Computed values

| formula | symmetry | system | functional | remark | result | measured |
|---|---|---|---|---|---|---|
| Hf$_4$Nb$_2$O$_{13}$ | Ima2 | - | r2SCAN meta-GGA | - | atomic volume 10.5 A^3/atom | - |
| AgGaTe2 | I-42d | temperature: 600, bands: hse06, carriers: holes, doping: 19 | derived from AMSET without the carriers' screening of phonons (r2SCAN's bands fitted to HSE06's, with spin-orbit coupling), and from the phonons' Boltzmann equation (r2SCAN+rVV10) | - | dimensionless figure of merit at 600 K, optimized over hole concentration, with the phonon thermal conductivity scaled from 300 K 0.84 | - |
| ZnSi$_2$PN$_5$ | Cmc2$_1$ | temperature: 300, grain: 20 | r2SCAN meta-GGA | - | isotopically pure average lattice thermal conductivity at room temperature (r2SCAN, BTE) 45.96 W m-1 K-1; relative weight of four-phonon processes in the scattering of heat-conducting phonons at room temperature (r2SCAN Boltzmann transport) 2.7 %; phonon mean free path at 50% cumulative lattice thermal conductivity at room temperature (BTE, r2SCAN) 205.1 nm | - |
| GdBiFe$_2$O$_6$ | Pmn2$_1$ | - | HSE06 hybrid DFT | the magnetic order is undecided | magnetization M 0.00 μB per atom | - |
| nitrosyl hexafluorophosphate | P1 | - | the Bethe-Salpeter equation for an X-ray absorption spectrum (on r2SCAN's bands) | - | BSE absorption cross-section at the first O K-edge peak 9.84 Mb | - |
| Rb$_3$MgTiBr$_9$ | P6$_3$ | - | r2SCAN meta-GGA | - | r2SCAN high-frequency relative permittivity 3.41 | - |
| LiMgGa$_2$ | P4$_2$/mnm | - | r2SCAN meta-GGA | - | ΔH$_f$ -0.06 eV per atom | - |
| Au$_2$SbAsTe$_2$ | Cc | temperature: 600, bands: hse06, carriers: electrons, doping: 19 | phonons at Γ and the response to a field (r2SCAN+rVV10) | - | ε$_{static}$ as supplied to AMSET 36.1; effective polar optical phonon energy 14 meV | - |
| Ge$_5$S$_6$ | C2/m | - | HSE06 hybrid DFT | - | theoretical minimum direct band gap 1.47 eV; theoretical band gap including spin-orbit coupling 1.38 eV | - |
| NiCuBe$_2$ | Fm-3m | spin-orbit: if heavy | r2SCAN meta-GGA | - | electrical resistivity due to phonon scattering at room temperature in the direction of highest conductivity (r²SCAN plus any spin-orbit coupling correction) 5.26 uOhm cm; ρ$_{max}$/ρ$_{min}$ over directions (r2SCAN, SOC-corrected where applicable) 1.00; electrical resistivity due to phonon scattering at 77 K in the Ziman approximation, using r2SCAN with any correction for spin-orbit interaction 0.59 uOhm cm; phonon-limited TCR at room temperature (r2SCAN, including any SOC correction) 0.412 % per K; electron transport relaxation time τ$_{tr}$ at room temperature (Drude model, r2SCAN, incl. any SOC correction) 12.7 fs; plasma frequency ω$_p$ (r²SCAN, with any spin-orbit correction) 8.56 eV | - |
| trizinc diarsenide | P-1 | - | r2SCAN meta-GGA | - | calculated density 5.65 g/cm^3; energy relative to competing phases 21 meV/atom; atomisation energy per atom 2.23 eV per atom | Zn3As2 (phase not stated): density 5.578 g/cm³ (300 K, pycnometry) |
| chromium(III) hydride | R-3c | - | HSE06 hybrid DFT | - | theoretical E$_{gap}$ 2.93 eV | - |
| PbAs$_2$O$_6$ | P6$_3$/mcm | temperature: 300 | Boltzmann equation in r2SCAN | - | BTE-calculated mean phonon thermal conductivity κ$_{ph}$ at room temperature using the r²SCAN functional 9.30 W m-1 K-1; lattice thermal conductivity along the least conductive direction at room temperature (r2SCAN) 4.16 W m-1 K-1; lattice thermal conductivity anisotropy κ$_{max}$/κ$_{min}$ at room temperature (r2SCAN) 2.9; mean relative phonon linewidth at room temperature (r2SCAN) 1.1 %; coherence fraction κ$_C$/(κ$_P$ + κ$_C$) at room temperature from r2SCAN BTE calculations 3.34 % | - |
| BiMo$_3$Te$_3$ | Imma | - | r2SCAN+rVV10 | - | magnetization M 0.00 μB per atom | - |
| MgInAlS$_4$ | R3m | - | r2SCAN meta-GGA | - | atomic volume 22.7 A^3/atom | - |
| lithium nickel dioxide | C2/m | - | r2SCAN+U | - | magnetization M 0.00 μB per atom | - |
| CsKSb$_2$S$_4$ | C2 | - | r2SCAN+rVV10 | - | magnetization M 0.00 μB per atom | - |
| cesium metatantalate | P4mm | - | DD-RSH-CAM with spin-orbit coupling | - | theoretical E$_{gap}$ 5.67 eV | - |
| Mn$_3$Ta$_2$O$_8$ | I4$_1$/a | - | r2SCAN meta-GGA | - | shear modulus μ 46 GPa; Young's modulus of elasticity 124 GPa | - |
| KSrLa3Te10 | I4mm | (112) surface | r2SCAN+rVV10 | - | surface energy γ 0.52 J m⁻² | - |
| D019 Fe3Sn | P63/mmc | double counting: fixed, bands: r2scan, kelvin: 600 | r2SCAN+DMFT at 600 K with a fixed double counting, paramagnetic, with an assumed rate for phonons | - | ρ$_{DMFT}$(600 K) 134 uOhm cm; paramagnetic-state thermoelectric power at 600 K from dynamical mean-field theory -8 μV K⁻¹ | - |
| In$_3$GaN$_4$ | I-42m | temperature: 300 | r2SCAN meta-GGA | - | largest eigenvalue of κ$_{lat}$ (r2SCAN, phonon BTE, T = 300 K) 63.51 W m-1 K-1; isotopically pure average lattice thermal conductivity at room temperature (r2SCAN, BTE) 62.87 W m-1 K-1; Γ$_{4ph}$/Γ$_{total}$ of heat-carrying phonons (r2SCAN, 300 K) 5 %; phonon mean free path at 50% cumulative lattice thermal conductivity at room temperature (BTE, r2SCAN) 256.4 nm; lattice thermal conductivity along the a axis at room temperature from the Boltzmann transport equation with r2SCAN 63.51 W m-1 K-1; b-axis κ$_l$ at room temperature obtained by solving the BTE with the r²SCAN functional 63.51 W m-1 K-1 | - |
| BiRuTe | P2$_1$/c | - | rev-vdW-DF2 | - | magnetization M 0.00 μB per atom | - |
| Ni$_8$BeGe$_3$ | Pm | - | r2SCAN meta-GGA | - | slope of wavenumber versus pressure for the highest mode at the Brillouin zone centre 3.17 cm⁻¹ per GPa; Grüneisen parameter γ of the highest Γ-point mode 1.36; pressure slope dν/dP of the highest-wavenumber Raman band 3.17 cm⁻¹ per GPa; minimum Grüneisen parameter of zone-center modes above 50 cm⁻¹ 1.14; bulk modulus K under hydrostatic loading 195 GPa; highest Γ-point phonon frequency without LO–TO splitting 456 1/cm | - |